Simulation summary

Cd2Hg2TeSSe2 (space group Pm) was studied in PET-OMAD-S (machine-learned potential), where its energy of mixing from CdHgSSe and CdHgTeSe in the R3m structure equals 8.354 meV/atom.